LAK on r²SCAN geometries predicts that a Ga atom (neighbours O at 1.84, 1.87 and 1.89 Å; H at 1.52 Å; nearest metal Zn at 2.97 Å; 1.52 Å from the defect) at an O vacancy holding one H (charge -1; as H on metal; the missing O was bonded to 1 In, 1 Ga and 2 Zn; nearest metals Ga at 1.2 Å, Ga at 1.7 Å, Ga at 2.8 Å, Zn at 3.0 Å and In at 3.3 Å) in melt-quenched amorphous InGaZnO₄ (quench rate 3 K/ps) (remark: such values missed their lab check; a learned potential made the glass; it may ionize in a larger cell; metals trap two of the electrons, and in HSE06 such forms are almost never as stable as charge +1) has a C_Q (e²qQ/h) of ⁷¹Ga of -28.2 MHz and an EFG asymmetry parameter η of 0.85.